First-principles data

1. isolated neutral Ca–Kr atom pair, lowest-energy electronic state found: scalar-relativistic r2SCAN highest occupied molecular orbital energy at a separation of 2 Å -3.14 eV, highest occupied molecular orbital energy at a separation of 2.2 Å -3.17 eV, highest occupied molecular orbital energy at a separation of 2.4 Å -3.21 eV, highest occupied molecular orbital energy at a separation of 2.6 Å -3.26 eV, highest occupied molecular orbital energy at a separation of 2.8 Å -3.33 eV, highest occupied molecular orbital energy at a separation of 3 Å -3.41 eV
2. amorphous In-Zn-O with In:Zn = 1:1, In atom (bonded to 5 O; 3.69 Å from the defect) at interstitial H (charge -1; as H on metal; nearest metals Zn at 1.7 Å, In at 1.8 Å, Zn at 2.7 Å, Zn at 2.8 Å and Zn at 2.8 Å): r²SCAN (remark: such values missed their lab check, which had only other elements; a learned potential made the glass; usually not the lowest form at this charge; the sign means little, as η is near 1) nuclear quadrupole interaction constant C_Q(¹¹⁵In) 255 MHz, asymmetry parameter η of the electric field gradient tensor 0.97
3. surface reaction CH3C(O)CHCCHC(ads) + O(ads) → CH2C(O)CHCCHC(ads) + OH(ads) on Ir(111): harmonic transition-state theory on r2SCAN+rVV10//rev-vdW-DF2 (remark: the same calculation in rev-vdW-DF2 missed its lab check on barriers; the barrier may be too low, as DFT didn't follow the whole path) log10 of the forward reaction rate per site in s⁻¹ at unit coverages and 200 °C 1.9, log10 of the forward reaction rate per site in s⁻¹ at unit coverages and 300 °C 3.7, log10 of the forward reaction rate per site in s⁻¹ at unit coverages and 400 °C 4.9, log10 of the reverse rate constant in s⁻¹ at 300 °C, per site at unit coverages 4.3
4. a-TiO2 (4.1 OH/nm²), reaction Ru(C6H6)(chd) → Ru(C6H6)* + chd (Ru(C6H6)(chd) = (benzene)(1,3-cyclohexadiene)ruthenium), 1.46 nm² slab cell, gas phase at 10 Pa: transition-state theory on HSE06-D3(BJ)//r2SCAN+rVV10 (remark: r2SCAN+rVV10 missed its lab check on sticking probabilities; a higher saddle may lie on the way; a lower path may exist; an upper limit; its electronic state is in doubt; one patch of a glass that a learned potential made; other bonds change too; with estimated vibrations) log10 of the net rate per site in s⁻¹ at 150 °C, ignoring competing reactions -11.3, log10 of the net rate per site in s⁻¹ at 250 °C, ignoring competing reactions -8.3, log10 of the net rate per site in s⁻¹ at 350 °C, ignoring competing reactions -6.6, log10 of the net rate per site in s⁻¹ at 450 °C, ignoring competing reactions -5.4
5. amorphous oxide with a metal composition of In:Ga:Zn = 2:2:1, O atom (bonded to 1 In, 1 Ga and 2 Zn; 3.61 Å from the defect) at interstitial H (charge +1; as a hydroxyl; nearest metals Ga at 2.4 Å, In at 2.5 Å, Ga at 2.5 Å, Zn at 2.6 Å and Ga at 2.9 Å): r²SCAN (remark: not checked against measurements; a learned potential made the glass; without the cell's charged background, about 0.2 eV higher per unit of positive charge; with the core hole its sign may differ) initial-state ΔBE(O 1s) vs. the O mean in the defect-free film 0.44 eV, O 1s binding energy shift without final-state effects, relative to the same atom in the absence of the defect 0.09 eV
6. perovskite SrTiO3 with 6 Ti replaced by Sn in a supercell of 8 formula units, single quasirandom supercell, lattice fixed at its zero-stress parameters, P21 symmetry, a ≤ b ≤ c in pseudocubic notation, single-domain state at 0 K: r2SCAN+rVV10 with PBEsol's Born charges and ε∞ (remark: not checked against measurements; omits the quantum motion that keeps real SrTiO3 non-polar) ΔD/(ε0 ΔE) along b between E = ±1 MV/cm 23.6, induced polarisation along the b axis at 1 MV/cm 2.00 μC cm⁻², volumetric capacitive energy density at 1 MV cm⁻¹ along b 1.00 J/cm³
7. ferroelectric orthorhombic (Pca2_1) Hf0.75Zr0.25O2 with 4.69% uncompensated oxygen vacancies (per O site), zero stress, single Hf24Zr8O61 SQS, single domain, axis 1 ∥ long axis, axis 3 ∥ P (fluorite reference): LDA (remark: not checked against measurements) stiffness matrix element C11 401 GPa, stiffness matrix element C22 389 GPa, stiffness matrix element C33 355 GPa, stiffness matrix element C23 132 GPa, stiffness matrix element C13 131 GPa, stiffness matrix element C12 169 GPa
8. atomic hydrogen (one atom) on free-standing perfect graphene: rev-vdW-DF2 on r2SCAN+rVV10 geometries (remark: r2SCAN+rVV10 missed the one such barrier measured; the atom probably desorbs more easily than it passes; partly strain, at r2SCAN+rVV10's lattice constant) penetration barrier through the sheet from the landing site 4.13 eV
9. Hf0.5Zr0.5O2:Pb (Pca2₁, 9.38% cation-site substitution, 4.69% of O sites vacant for charge balance), zero pressure, one Zr15Hf14Pb3O61 SQS: r2SCAN+rVV10 mean atomic charge of Pb from Bader analysis 1.36 e, mean atomic charge of Hf from Bader analysis 2.71 e, mean atomic charge of Zr from Bader analysis 2.68 e, mean atomic charge of O from Bader analysis -1.35 e
10. amorphous oxide with a metal composition of In:Ga:Zn = 1:3:6, O atom (neighbours Ga at 1.85 Å (which has 4 O), Zn at 2.01 Å (4 O), Zn at 2.04 Å (3 O), Zn at 2.29 Å (4 O); 3.11 Å from the defect) at an O vacancy (charge 0; the missing O was bonded to 1 In and 2 Zn; nearest metals Zn at 1.6 Å, Zn at 1.7 Å, In at 1.9 Å, Zn at 3.0 Å and Zn at 3.0 Å), 1 eV broadening, energies calibrated against the measured ZnO peak: r2SCAN with a full core hole (remark: not checked against measurements; a learned potential made the glass) cross section at the 1st of 3 maxima in the O K-edge NEXAFS spectrum 1.08 Mb, O K-edge XAS peak cross-section (peak 2 of 3) 1.01 Mb, O K-edge NEXAFS cross section at the 3rd of 3 maxima 0.54 Mb
11. clean Si(001)-2×1 having a lone antimony atom in the subsurface position just under the site, reaction GeH4(g) → GeH3* + H* (dissociative adsorption) at the two atoms of one dimer (bare Si and bare Si), 2.36 nm² slab cell: r2SCAN+rVV10 (remark: this method missed its lab check on barriers; a barrierless path may exist) forward reaction barrier from the adsorbed state 0.40 eV, ΔETS with reactants at infinite separation as reference -0.07 eV, reverse barrier height Eb,rev 2.17 eV
12. a 5-atom Mo cluster on bare CoSi2(111), ending in a Si-Co-Si trilayer, lowest form found, unreacted with the surface: RPBE (remark: the same calculation in r2SCAN+rVV10 missed its lab check; a much lower form may have been missed; a larger cell may hold a lower, longer shape; rests on an intact structure that is metastable against reacting with the surface; a cluster reacted with the surface in this method; the flat form isn't level) energy to split into supported clusters of 3 and 2 atoms 1.23 eV
13. wurtzite ZnO:Ga with 4.17% cation-site substitution and 2.08% of cation sites vacant for charge compensation, zero pressure, one Zn45Ga2O48 SQS, single-domain state: LDA (remark: the same calculation in r2SCAN+rVV10 missed its lab check) d33 piezoelectric coefficient 12.4 pm/V, d31 piezoelectric coefficient -6.5 pm/V, d15 piezoelectric coefficient -13.8 pm/V, substrate-clamped piezoelectric response d33,f along c 5.74 pm/V
14. Ruddlesden-Popper Sr2TiO4, (001) film at +2% biaxial strain, space group I4/mmm, the ideal Ruddlesden-Popper cell's axes a ≤ b, single domain at 0 K and fixed strain: LDA (remark: the same calculation in r2SCAN+rVV10 missed its lab check; functionals disagree on whether it's polar) orientationally averaged static dielectric constant 480, through-thickness static relative permittivity 16.9, static εr (E ∥ a) 710, zero-frequency dielectric constant for E ∥ b 710, total (ionic + electronic) dielectric constant in the c direction 16.9
15. bare (100) face of W, one impact of a neutral 25 eV He atom, incidence along the surface normal, impact parameter 0.42 Å with respect to first-layer W and 1.76 Å with respect to W at 1.5 Å depth, surface temperature 0 K, depth counted downward from the top host atom: r2SCAN molecular dynamics (remark: one trajectory, not a mean) projectile dNN (t = 0.4 fs) 3.50 Å, projectile dNN (t = 2.2 fs) 2.85 Å, projectile dNN (t = 4.1 fs) 2.21 Å, projectile dNN (t = 6 fs) 1.58 Å, projectile dNN (t = 8.5 fs) 1.02 Å, projectile dNN (t = 11 fs) 1.55 Å
16. Cu4InSc (F-43m), structure optimized with r2SCAN: HSE06 + Boltzmann transport with a constant mean free path (remark: not checked against measurements) three-axis-averaged transverse orbital Δρ/ρ(0) at Bℓ = 100 T nm (ℓ the mean free path) 3.8 %, three-axis-averaged transverse orbital Δρ/ρ(0) at Bℓ = 1000 T nm (ℓ the mean free path) 210 %, longitudinal orbital MR ratio [ρ(B) − ρ(0)]/ρ(0) at Bℓ = 100 T nm, three-axis mean 0.29 %, longitudinal orbital MR ratio [ρ(B) − ρ(0)]/ρ(0) at Bℓ = 1000 T nm, three-axis mean 3.7 %